DFT results

tetragonal CsCaHCl2 in P4/mmm by r2SCAN+rVV10 => field gradient Vzz (Cl) 3.32 ×10²¹ V/m², field gradient's asymmetry (Cl) 0.44, quadrupole coupling size (Cl) 6.57 MHz, highest NQR line (Cl) 3.39 MHz
RbThSe2F in P21/m by r2SCAN+rVV10 => field gradient Vzz (Rb) -1.71 ×10²¹ V/m², field gradient's asymmetry (Rb) 0.97, quadrupole coupling size (Rb) 5.51 MHz, highest NQR line (Rb) 3.15 MHz, field gradient Vzz (Th) -18.1 ×10²¹ V/m², field gradient's asymmetry (Th) 0.99
tetragonal TaNb2Ru in P4/mmm by r²SCAN => field gradient Vzz (Ta) -15.2 ×10²¹ V/m², field gradient's asymmetry (Ta) 0.00, quadrupole coupling size (Ta) 1167 MHz, highest NQR line (Ta) 250 MHz, field gradient Vzz (Nb) 1.03 ×10²¹ V/m², field gradient's asymmetry (Nb) 0.81
monoclinic Sr6ZnGa3 in P21/m by r²SCAN => field gradient Vzz (Zn) -4.11 ×10²¹ V/m², field gradient's asymmetry (Zn) 0.38, quadrupole coupling size (Zn) 12.1 MHz, highest NQR line (Zn) 3.54 MHz
tetragonal YRuBN in P4/nmm by r²SCAN => field gradient Vzz (B) -1.12 ×10²¹ V/m², field gradient's asymmetry (B) 0.00, quadrupole coupling size (B) 1.10 MHz, highest NQR line (B) 0.549 MHz, field gradient Vzz (N) -0.67 ×10²¹ V/m², field gradient's asymmetry (N) 0.00
SrZn2WN4 in I-42m by r²SCAN => field gradient Vzz (Sr) 5.62 ×10²¹ V/m², field gradient's asymmetry (Sr) 0.00, quadrupole coupling size (Sr) 41.5 MHz, highest NQR line (Sr) 6.91 MHz, field gradient Vzz (Zn) 8.58 ×10²¹ V/m², field gradient's asymmetry (Zn) 0.00
tetragonal La2Rh4Bi3Sb in P-4m2 by r²SCAN => field gradient Vzz (La) -0.52 ×10²¹ V/m², field gradient's asymmetry (La) 0.56, quadrupole coupling size (La) 2.59 MHz, highest NQR line (La) 0.537 MHz, field gradient Vzz (Sb) -12.1 ×10²¹ V/m², field gradient's asymmetry (Sb) 0.00
trigonal AcScWO6 in P-31c by r²SCAN => field gradient Vzz (W) -0.024 ×10²¹ V/m², field gradient's asymmetry (W) 0.00, field gradient Vzz (O) 1.28 ×10²¹ V/m², field gradient's asymmetry (O) 0.92, quadrupole coupling size (O) 0.791 MHz, highest NQR line (O) 0.212 MHz